Calculated properties

Task: estimate the DFT-LDA result for Cd$_2$AsP$_3$ (C2, No. 5).
Answer: shear modulus (Hill average) 28.06 GPa, Young's modulus (Hill average) 71.89 GPa, highest zone-centre vibration of the computed cell 448.2 cm⁻¹, energy of mixing from CdAs2 and CdP2 in the I4122 structure 9.494 meV/atom, Poisson's ratio (Hill average) 0.281 and longitudinal speed of sound in a polycrystal 4.314 km/s

When Al0.5Ga0.5Sb (alloy, F-43m) is measured, the Knoop hardness is 335 kgf/mm² (polycrystal).
Task: estimate the PET-OMAD-S (machine-learned potential) result for GaAlSb$_2$ (Cm, No. 8).
Answer: shear modulus (Hill average) 27.72 GPa, Young's modulus (Hill average) 69.77 GPa, highest zone-centre vibration of the computed cell 318.0 cm⁻¹, Poisson's ratio (Hill average) 0.259, Vickers hardness (empirical estimate) 4.185 GPa and longitudinal speed of sound in a polycrystal 4.168 km/s

Q: What does MACE-MPA-0 (machine-learned potential) give for PdCu$_7$ (Pmmm, No. 47)?
A: The shear modulus (Hill average) is 50.68 GPa, the Young's modulus (Hill average) is 135.4 GPa and the Poisson's ratio (Hill average) is 0.336.

Task: estimate the PET-OMAD-S (machine-learned potential) result for PtPd2Bi3 (R-3c).
Answer: shear modulus (Hill average) 27.82 GPa, Young's modulus (Hill average) 76.51 GPa, elastic constant C11 128.4 GPa, elastic constant C12 89.04 GPa, elastic constant C13 83.27 GPa and elastic constant C33 153.2 GPa

Task: estimate the DFT (PBEsol) result for Pb$_4$SeS$_3$ (Pm$\bar{3}$m, No. 221).
Answer: shear modulus (Hill average) 30.88 GPa, Young's modulus (Hill average) 78.02 GPa, energy of mixing from PbSe and PbS in the Fm-3m structure 10.16 meV/atom, Poisson's ratio (Hill average) 0.263, longitudinal speed of sound in a polycrystal 3.572 km/s and transverse speed of sound in a polycrystal 2.025 km/s

Q: What does EAM (force field) give for Ag$_2$CuAl$_2$ (C2/m, No. 12)?
A: The shear modulus (Hill average) is 37.19 GPa and the Young's modulus (Hill average) is 101.3 GPa.

Task: estimate the Stillinger-Weber (force field) result for Zn$_2$SeTe (P3m1, No. 156).
Answer: shear modulus (Hill average) 32.73 GPa, Young's modulus (Hill average) 86.15 GPa, elastic constant C11 132.3 GPa, elastic constant C12 63.28 GPa, elastic constant C13 49.14 GPa and elastic constant C33 118.8 GPa

Task: estimate the PET-OMAD-S+D3(BJ) (machine-learned potential) result for CuAlSSe (Cc).
Answer: shear modulus (Hill average) 28.35 GPa and Young's modulus (Hill average) 76.55 GPa